Calculations on the reaction Ru(tmm)(CO)3 → Ru(tmm)(CO)2* + CO (Ru(tmm)(CO)3 = tricarbonyl(trimethylenemethane)ruthenium) at a full inhibitor layer of butanethiol (bound by BuSH + F* → C4H9S* + HF; 4.2 per nm²), less one molecule per cell, on non-crystalline HfO<sub>2</sub> with an areal fluorine density of 6.7 atoms nm⁻² (1.19 nm² supercell) with ωB97M-V//r2SCAN+rVV10 (remark: not checked against measurements; one patch of a glass that a learned potential made; the slab has a lower form) yield a transition-state level, with the zero of energy at the separated reactants of 0.89 eV, a ΔE‡ (from the adsorbed state) of 1.75 eV, a ΔE‡ shift of the TS level by the inhibitor (inhibited − uninhibited, best site on each) of 0.14 eV, a reaction energy to the adsorbed products, relative to the separated reactants of 0.63 eV and an overall energy change of reaction from isolated reactants to isolated products of 0.64 eV. With r2SCAN+rVV10, we obtain for the reaction Ru(tmm)(CO)3 → C7H5O3Ru* + H* (by C-H scission, and then H2O leaves to the gas; Ru(tmm)(CO)3 = tricarbonyl(trimethylenemethane)ruthenium) at a full inhibitor layer of 3-hexyne (bound by hexyne + H* → C6H11*; 2.8 per nm²) on wurtzite CoO(0001) with 5.7 bridging OH per nm² (a model of native cobalt oxide) (1.40 nm² supercell) (remark: not checked against measurements; an unconfirmed saddle) a transition-state level, with the zero of energy at the separated reactants of 2.26 eV, a ΔE‡ (from the adsorbed state) of 2.66 eV and a ΔE‡ shift of the TS level by the inhibitor (inhibited − uninhibited, best site on each) of 2.03 eV. With r2SCAN+rVV10, we obtain for the reaction [C4H9S]* + Ru(acac)2(CO)2 → [C4H9S]Ru(acac)2(CO)* + CO (Ru(acac)2(CO)2 = bis(acetylacetonato)dicarbonylruthenium) at a full inhibitor layer of butanethiol (bound by BuSH → C4H9S* + ½ H2; 5.7 per nm²) on bare Ru(0001) (1.57 nm² cell) (remark: not checked against measurements; from a constrained structure, not a true saddle) a transition-state level, with the zero of energy at the separated reactants of 7.22 eV and a ΔE‡ (from the adsorbed state) of 7.84 eV. Calculations on the reaction HfCl4 → HfCl3* + Cl* at a full inhibitor layer of 1-hexene (bound by BuCHCH2 → C6H11* + ½ H2; 2.7 per nm²), less one molecule per cell, on bare (111) face of copper (1.48 nm² supercell) with r2SCAN+rVV10 (remark: not checked against measurements; the inhibitors move aside, over an unknown barrier) yield a transition-state level, with the zero of energy at the separated reactants of -1.43 eV, a ΔE‡ (from the adsorbed state) of 0.16 eV, a ΔE‡ shift of the TS level by the inhibitor (inhibited − uninhibited, best site on each) of -0.32 eV and a reaction energy to the adsorbed products, relative to the separated reactants of -1.45 eV. Calculations on the reaction [C8H18O3P]* + Ru(tmm)(CO)3 → [C8H18O3P]Ru(tmm)(CO)2* + CO (Ru(tmm)(CO)3 = tricarbonyl(trimethylenemethane)ruthenium) at a full inhibitor layer of octylphosphonic acid (bound by OctPO3H2 + OH* → PC8H18O3* + H2O; 4.1 per nm²), less one molecule per cell, on amorphous SiO2 with 4.1 OH per nm² (1.45 nm² cell) with r2SCAN+rVV10 (remark: not checked against measurements; an unconfirmed saddle; one patch of a glass that a learned potential made; the reference layer relaxed to a lower form; the slab has a lower form) yield a transition-state level, with the zero of energy at the separated reactants of 1.70 eV and a ΔE‡ (from the adsorbed state) of 2.26 eV. With optB88-vdW//r2SCAN+rVV10, we obtain for the reaction Si2Cl6 → SiCl3* + SiCl3* at a full inhibitor layer of butanethiol (bound by BuSH → C4H9S* + ½ H2; 5.6 per nm²) on bare TiN(100) (1.78 nm² cell) (remark: not checked against measurements; from a constrained structure, not a true saddle; the inhibitors move aside, over an unknown barrier; the reference layer relaxed to a lower form) a transition-state level, with the zero of energy at the separated reactants of 5.78 eV, a ΔE‡ (from the adsorbed state) of 6.32 eV and a ΔE‡ shift of the TS level by the inhibitor (inhibited − uninhibited, best site on each) of 8.33 eV. Calculations on the reaction [C2H5S]* + Mo(CO)6 → [C2H5S]Mo(CO)5* + CO at a full inhibitor layer of diethyl sulfide (bound by Et2S → C2H5S* + C2H5*; 2.6 per nm²) on bare (110) face of molybdenum (1.54 nm² supercell) with optB88-vdW//r2SCAN+rVV10 (remark: not checked against measurements; from a constrained structure, not a true saddle) yield a transition-state level, with the zero of energy at the separated reactants of 0.55 eV and a ΔE‡ (from the adsorbed state) of 1.21 eV. With r2SCAN+rVV10, we obtain for the reaction [C6H6N]* + Ru(tmm)(CO)3 → [C6H6N]Ru(tmm)(CO)2* + CO (Ru(tmm)(CO)3 = tricarbonyl(trimethylenemethane)ruthenium) at a full inhibitor layer of aniline (bound by aniline → C6H6N* + H*; 2.7 per nm²) on bare amorphous Al2O3 (1.11 nm² cell) (remark: not checked against measurements; an unconfirmed saddle; one patch of a glass that a learned potential made) a transition-state level, with the zero of energy at the separated reactants of 1.25 eV and a ΔE‡ (from the adsorbed state) of 2.23 eV. Calculations on the reaction Hf(NMe2)4 → Hf(NMe2)3* + NMe2* (Hf(NMe2)4 = tetrakis(dimethylamido)hafnium) at a full inhibitor layer of butylsilane (bound by SiH3(nBu) → SiC4H11* + ½ H2; 4.7 per nm²) on bare (110) face of tungsten (1.48 nm² supercell) with rev-vdW-DF2//r2SCAN+rVV10 (remark: not checked against measurements; from a constrained structure, not a true saddle) yield a transition-state level, with the zero of energy at the separated reactants of 5.57 eV, a ΔE‡ (from the adsorbed state) of 6.11 eV and a ΔE‡ shift of the TS level by the inhibitor (inhibited − uninhibited, best site on each) of 8.57 eV. With optB88-vdW//r2SCAN+rVV10, we obtain for the reaction Ru(acac)2(CO)2 → Ru(acac)2(CO)* + CO (Ru(acac)2(CO)2 = bis(acetylacetonato)dicarbonylruthenium) on hydroxylated (-111) surface of monoclinic ZrO<sub>2</sub>, with 4.5 bridging OH groups per nm² (1.33 nm² supercell) (remark: r2SCAN+rVV10 missed its lab check on barriers) a transition-state level, with the zero of energy at the separated reactants of 0.55 eV. With optB88-vdW//r2SCAN+rVV10, we obtain for the reaction N-H* + Ru(tmm)(CO)3 → N-Ru(CO)3(tmm·H)* (Ru(tmm)(CO)3 = tricarbonyl(trimethylenemethane)ruthenium) at a full inhibitor layer of pinacolborane (bound by HBpin + H* → BC6H12O2* + H2; 1.7 per nm²), less one molecule per cell, on a-Si<sub>3</sub>N<sub>4</sub> surface bearing 4.3 NH<sub>2</sub> groups and 4.3 NH groups per nm² (1.16 nm² supercell) (remark: not checked against measurements; its edge-sharing tetrahedra may be unusually reactive; one patch of a glass that a learned potential made; the slab has a lower form) a transition-state level, with the zero of energy at the separated reactants of 0.09 eV, a ΔE‡ (from the adsorbed state) of 1.06 eV, a ΔE‡ shift of the TS level by the inhibitor (inhibited − uninhibited, best site on each) of -0.05 eV and a reaction energy to the adsorbed products, relative to the separated reactants of -0.39 eV. With r2SCAN+rVV10, we obtain for the reaction Ru(dmbd)(CO)3 → C9H9O3Ru* + H* (by C-H scission; Ru(dmbd)(CO)3 = tricarbonyl(2,3-dimethylbutadiene)ruthenium) on pristine NiSi(010) in the Pnma setting, where b is the smallest lattice parameter (1.13 nm² supercell) (remark: this method missed its lab check on barriers; a lower path may exist; the slab has a lower form) a transition-state level, with the zero of energy at the separated reactants of -0.81 eV.